First-principles data

formula & symmetry & method & result \\
\hline
CuZnO₂ & P3m1 & PBE+U+D3 & electronic density of states near the Fermi level (within about 0.2 eV) 0.587 states/eV per atom; ⟨vF⟩ 2.467 10⁵ m/s \\
LiNbS₃ & P4mm & DFT (PBEsol) & formation enthalpy -0.8 eV per atom \\
HfMn₄Al₈ & I4/mmm & DFT (LDA) & computed Eg 0.0 eV \\
GdReB₄ & Pbam & PBE+U & mean atomic volume 11 Å³/atom \\